First-principles data

## CaCuIn2 in Cmcm, Sr_Ca, 1 in 8
r²SCAN results
substitution energy: 0.2 eV

## cubic perovskite BaNbO3 in Pm-3m, Ta_Nb, 1 in 8
PET-OMat-S (machine-learned potential) results
substitution energy: -0.6 eV

## Fe2Si3Zr3 in Cmcm, Ge_Si (next to 2 Fe and 7 Zr), 1 in 18
HSE results
substitution energy: 0.2 eV

## Cu2ZnGeTe4 in I-42m, Pt substituting for Ge, 1 in 4
HSE results
remark: doubtful
substitution energy: 1.0 eV

## L12 Ni3Sn in Pm-3m, Zr_Sn, 1 in 8
SCAN+rVV10 results
remark: doubtful: it includes the strain energy of another functional's geometry
substitution energy: -1.1 eV

## Cd4Mg3S6Se in Cm, Bi_S (site 2 of 6), 1 in 12
LDA results
remark: doubtful: it includes the strain energy of another functional's geometry
substitution energy: 4.2 eV

## Sc4AgCu in P4/mmm, Pt substituting for Cu, 1 in 4
MACE-MPA-0 (machine-learned potential) results
substitution energy: -2.0 eV

## C5Hf2Ta4 in C2/m, Si_C (next to 6 Hf), 1 in 15
HSE results
substitution energy: 1.6 eV

## Ni2P2Sc in P-3m1, Ta_Sc, 1 in 6
AM05 results
remark: doubtful: it includes the strain energy of another functional's geometry
substitution energy: 1.2 eV

## Al3In4P6Sb in P1, Ge_P (site 1 of 6), 1 in 12
r²SCAN results
substitution energy: 1.9 eV

## B4Nb3Ti in Pmm2, S_B (site 4 of 4), 1 in 16
HSE results
substitution energy: 0.7 eV

## 1T-zirconium ditelluride, Re_Zr, 1 in 9
LDA results
remark: doubtful: it includes the strain energy of another functional's geometry
substitution energy: 4.2 eV

## In3Te4 in R-3m, S_Te (3-fold site), 1 in 16
OFR2 results
remark: doubtful: it includes the strain energy of another functional's geometry
substitution energy: -0.4 eV

## AlFe8Ti3 in P3m1, Ta_Ti (next to 1 Al, 12 Fe and 3 Ti), 1 in 9
PET-OMat-S (machine-learned potential) results
substitution energy: 0.2 eV

## Sr2GeAsSb in P-1, Ga substituting for Ge, 1 in 6
vdW-DF2 results
remark: doubtful: it includes the strain energy of another functional's geometry
substitution energy: -0.3 eV

## Y6SbP2S3 in P-1, Cl substituting for S (site 2 of 2), 1 in 9
GGA-PBEsol results
substitution energy: 1.1 eV